[r2SCAN] Sr2NiRhGa4 intermetallic (#38): Sr 4d partial density of states at the Fermi level per eV per Sr atom = 0.38, Ni 3d partial density of states at the Fermi level per eV per Ni atom = 0.46, Rh 4d partial density of states at the Fermi level per eV per Rh atom = 0.50, Ga 4s partial density of states at the Fermi level per eV per Ga atom = 0.041, Ga 4p partial density of states at the Fermi level per eV per Ga atom = 0.40
[r2SCAN] La2Pd3AuAs4 (P-4m2): La 5d partial density of states at the Fermi level per eV per La atom = 0.32, La 4f partial density of states at the Fermi level per eV per La atom = 0.12, Pd 4d partial density of states at the Fermi level per eV per Pd atom = 0.27, Au 5d partial density of states at the Fermi level per eV per Au atom = 0.11, As 4s partial density of states at the Fermi level per eV per As atom = 0.036, As 4p partial density of states at the Fermi level per eV per As atom = 0.32
[r2SCAN] ZrZn2 intermetallic (#191): Zr 4d partial density of states at the Fermi level per eV per Zr atom = 1.57, Zn 3d partial density of states at the Fermi level per eV per Zn atom = 0.024
[r2SCAN+rVV10] BaCuGa (P-1): Ba 5d partial density of states at the Fermi level per eV per Ba atom = 0.69, Cu 3d partial density of states at the Fermi level per eV per Cu atom = 0.098, Ga 4s partial density of states at the Fermi level per eV per Ga atom = 0.040, Ga 4p partial density of states at the Fermi level per eV per Ga atom = 0.50
[r2SCAN+U] Sr2Ca2MnFe3O12 (Pm): Sr 4d partial density of states at the Fermi level per eV per Sr atom = 0.003, Ca 3d partial density of states at the Fermi level per eV per Ca atom = 0.004, Mn 3d partial density of states at the Fermi level per eV per Mn atom = 0.093, Fe 3d partial density of states at the Fermi level per eV per Fe atom = 0.13, O 2p partial density of states at the Fermi level per eV per O atom = 0.14
[r2SCAN] MnRh4Al3 intermetallic (#139): Mn 3d partial density of states at the Fermi level per eV per Mn atom = 0.18, Rh 4d partial density of states at the Fermi level per eV per Rh atom = 0.15, Al 3p partial density of states at the Fermi level per eV per Al atom = 0.091
[r2SCAN] MgNb2Rh3 intermetallic (#123): Nb 4d partial density of states at the Fermi level per eV per Nb atom = 1.29, Rh 4d partial density of states at the Fermi level per eV per Rh atom = 0.54
[r2SCAN+rVV10] Ba3Au2Zn2Sb4 (barium gold zinc antimonide) (#164): Ba 5d partial density of states at the Fermi level per eV per Ba atom = 0.023, Au 5d partial density of states at the Fermi level per eV per Au atom = 0.018, Zn 3d partial density of states at the Fermi level per eV per Zn atom = 0.00, Sb 5s partial density of states at the Fermi level per eV per Sb atom = 0.008, Sb 5p partial density of states at the Fermi level per eV per Sb atom = 0.040
[r2SCAN] NbRhIn intermetallic (#194): Nb 4d partial density of states at the Fermi level per eV per Nb atom = 0.74, Rh 4d partial density of states at the Fermi level per eV per Rh atom = 0.34, In 5s partial density of states at the Fermi level per eV per In atom = 0.005, In 5p partial density of states at the Fermi level per eV per In atom = 0.11
[r2SCAN] Sc2Pt6Al15 intermetallic (#63): Sc 3d partial density of states at the Fermi level per eV per Sc atom = 0.88, Pt 5d partial density of states at the Fermi level per eV per Pt atom = 0.11, Al 3p partial density of states at the Fermi level per eV per Al atom = 0.23
[r2SCAN] MgIr4B4 (magnesium iridium boride) (#137): Ir 5d partial density of states at the Fermi level per eV per Ir atom = 0.43, B 2p partial density of states at the Fermi level per eV per B atom = 0.16
[r2SCAN+rVV10] SrCa2InN (strontium calcium indium nitride) (#123): Sr 4d partial density of states at the Fermi level per eV per Sr atom = 0.40, Ca 3d partial density of states at the Fermi level per eV per Ca atom = 0.24, In 5s partial density of states at the Fermi level per eV per In atom = 0.017, In 5p partial density of states at the Fermi level per eV per In atom = 1.04, N 2p partial density of states at the Fermi level per eV per N atom = 0.18